Computed values

Task: estimate the PBEsol at r2SCAN's lattice result for S on Si's site next to interstitial N in diamond cubic Si [Fd-3m] (charge +1, Cs symmetry, local vibrational mode: the highest of 3).
Answer: harmonic vibrational frequency (64-site supercell, single k-point) 1027 cm⁻¹

Q: What does r2SCAN+rVV10 give for the band of the rock of CH3 bonded to N (the 2nd highest in wavenumber of 6 such; one mode per cell) at the reacting site after the step O-H* + SiMe2(NMe2)2 → O-SiMe(NMe2)2* + CH4 on SiO₂ (amorphous, surface OH: 4.1 nm⁻²) (slab model with a cell area of 1.5 nm²) (remark: such values missed their lab check in r2SCAN+rVV10; one small patch, and a learned potential made the glass; the product may have lower forms)?
A: The ω_harm is 1267 cm⁻¹.